Calculations on a neutral Sn vacancy (site 1 of 2) in Sn2Si6C7Ge (space group R3m) (48-atom cell, from the pure elements) with DFT (LDA) yield an E_form of 4.58 eV. With r²SCAN+D3(BJ), we obtain for PdIn2 (space group I4/mcm) a ΔHf of -0.44 eV atom⁻¹. With DFT (r2SCAN), we obtain for ScTaPd6 (space group P4/mmm) a mean atomic volume of 15.5 A^3/atom. Calculations on Se-site Bi (site 1 of 2) in BeCdSe2 (space group Pna21) (site fraction 1/16) with PET-OMat-S (machine-learned potential) yield a substitutional energy of 2.94 eV.